We ran r²SCAN on a neutral O monovacancy in CuNi9O10 [P-1, No. 2] (O-rich) and found that its formation energy is 3.56 eV. We ran r²SCAN on a neutral O monovacancy in ilmenite-type magnesium metagermanate [R-3, No. 148] (O-rich) and found that its formation energy is 5.41 eV.